{"compound": "gas-phase reaction B(NEtMe)3 + H2S → B(NEtMe)2(SH) + HNEtMe", "method": "PBE0-D3(BJ)", "remark": "not checked against measurements", "reaction enthalpy at 298 K [kJ/mol]": 14.3, "reaction entropy at 298 K and 1 bar [J/(mol K)]": 42}
{"compound": "the gas-phase ligand exchange Pt(CH3)2(CO)2 + Si2H6 → PtH(CH3)(CO)2 + CH3SiH2SiH3", "method": "PBE0-D3(BJ)//ωB97X-D3(BJ)", "remark": "not checked against measurements", "reaction enthalpy at 298 K [kJ/mol]": -41.9}